At the binary-encounter-Bethe (BEB) theory on Hartree-Fock orbitals with an ωB97M-V threshold level, gaseous PH2(OMe) (name: methoxyphosphine) (remark: not checked against measurements) shows a Maxwellian electron-impact ionization rate coefficient at T_e = 2 eV of 1.9e-16 m³/s, a Maxwellian electron-impact ionization rate coefficient at T_e = 3 eV of 1.5e-15 m³/s, a Maxwellian electron-impact ionization rate coefficient at T_e = 5 eV of 1e-14 m³/s and a Maxwellian electron-impact ionization rate coefficient at T_e = 10 eV of 5.4e-14 m³/s.
At the HSE06 on r²SCAN+rVV10 geometries level, rocksalt AlN co-doped with 2.08% Zn on the cation sublattice and 2.08% O on the anion sublattice (stress-free, one quasi-random Al47ZnN47O cell) (remark: this method missed its lab check) shows a calculated electronic band gap (counting any defect levels) of 6.0 eV.
At the r²SCAN+rVV10 level, wurtzite-structure AlN with 16.7% of its cation sites occupied by Lu (stress-free, one quasi-random Al40Lu8N48 cell) shows a static dielectric constant in the c-plane, strain-clamped of 8.59 and a clamped static relative permittivity along the c axis of 10.68.
According to HSE06 on r²SCAN geometries, an In atom (bonded to 6 O at 2.15 to 2.32 Å) in amorphous InGaZnO4 of low density (5.53 g/cm³) (defect-free, quenched sample 4) (remark: such values missed their lab check, which had only other elements; a learned potential made the glass) has a ¹¹⁵In NQCC (C_Q) of 127 MHz.